amorphous In-Ga oxide (In:Ga = 1:5), O atom (neighbours Ga at 1.88 Å (which has 4 O), Ga at 1.90 Å (5 O), Ga at 1.91 Å (5 O)), defect-free, quenched sample 8, 1 eV broadening, energy scale calibrated to ZnO's measured peak / r²SCAN with half a core hole (remark: such values missed their lab check; a learned potential made the glass) / O K-edge absorption onset at a cross section of 0.25 Mb 533.17 eV / center of mass of the O K-edge XAS spectrum between 528 and 548 eV 538.88 eV / E_peak (O K-edge XAS, peak 1 of 3) 536.0 eV / O K-edge absorption peak energy (2nd of 3 peaks) 539.1 eV / position of the 3rd of 3 oxygen K-edge X-ray absorption peaks 541.0 eV